Simulation summary

Cs$_{2}$MnVF$_{6}$ (P4/mmm, no. 123) was studied in r2SCAN+U, where its max. atomic moment equals 4.30 μB and its ferromagnetic stabilization energy relative to the lowest competing magnetic order equals -7.6 meV per magnetic atom.

chromium(II) sulfide (I4/m, no. 87) was studied in r2SCAN+rVV10, where its max. atomic moment equals 3.04 μB, its saturation magnetisation μ_0M_s equals 0.00 T and its ferromagnetic stabilization energy relative to the lowest competing magnetic order equals -230 meV per magnetic atom. When CrS (monoclinic, C2/c) is measured, the ordered moment is 3.4 μB (for Cr, neutron diffraction).

Within r2SCAN meta-GGA, KBaRuO$_{4}$ (I4mm, no. 107) is found to have a max. atomic moment of 1.33 μB, a saturation magnetisation μ_0M_s of 0.00 T and a ferromagnetic stabilization energy relative to the lowest competing magnetic order of -89 meV per magnetic atom.

Within r2SCAN meta-GGA, MnFe3N4 (I-42m) is found to have a max. atomic moment of 3.15 μB, a saturation magnetisation μ_0M_s of 0.11 T, a spin polarization ratio at the Fermi energy (absolute value) of 63 % and a ferromagnetic stabilization energy relative to the lowest competing magnetic order of -231 meV per magnetic atom.

HfCo$_{2}$ (P6$_{3}$/mmc, no. 194) was studied in r2SCAN meta-GGA, where its max. atomic moment equals 1.54 μB, its saturation magnetisation μ_0M_s equals 0.65 T and its spin polarization ratio at the Fermi energy (absolute value) equals 48 %.

Within r2SCAN+rVV10, Eu2H(BO3) (C2/m) is found to have a max. atomic moment of 6.63 μB, a saturation magnetisation μ_0M_s of 1.77 T, a spin polarization ratio at the Fermi energy (absolute value) of 100 % and a ferromagnetic stabilization energy relative to the lowest competing magnetic order of 12 meV per magnetic atom.

Within r2SCAN meta-GGA, Ba$_{2}$CuPdO$_{4}$ (P2$_{1}$/m, no. 11) is found to have a max. atomic moment of 0.49 μB and a ferromagnetic stabilization energy relative to the lowest competing magnetic order of -89.6 meV per magnetic atom.

Within r2SCAN meta-GGA, CeCl2F (#15) is found to have a max. atomic moment of 0.94 μB.

SrLaNi2O4 (#139) was studied in r2SCAN meta-GGA (remark: the magnetic order is undecided), where its max. atomic moment equals 0.56 μB, its saturation magnetisation μ_0M_s equals 0.00 T, its spin polarization ratio at the Fermi energy (absolute value) equals 0.0 % and its ferromagnetic stabilization energy relative to the lowest competing magnetic order equals -2 meV per magnetic atom.

Within r2SCAN meta-GGA, Be$_{4}$Al$_{5}$Mo$_{3}$O$_{16}$ (Pm, no. 6) (remark: the magnetic order is undecided) is found to have a max. atomic moment of 1.67 μB, a saturation magnetisation μ_0M_s of 0.14 T and a ferromagnetic stabilization energy relative to the lowest competing magnetic order of -38 meV per magnetic atom.

Within r2SCAN meta-GGA, KNb$_{2}$O$_{4}$ (Pmm2, no. 25) is found to have a max. atomic moment of 0.10 μB, a saturation magnetisation μ_0M_s of 0.03 T, a spin polarization ratio at the Fermi energy (absolute value) of 35 % and a ferromagnetic stabilization energy relative to the lowest competing magnetic order of 10 meV per magnetic atom.

TiFeAs (Pnma, no. 62) was studied in r2SCAN+rVV10, where its max. atomic moment equals 2.46 μB, its saturation magnetisation μ_0M_s equals 0.00 T, its spin polarization ratio at the Fermi energy (absolute value) equals 0.0 % and its ferromagnetic stabilization energy relative to the lowest competing magnetic order equals -43 meV per magnetic atom.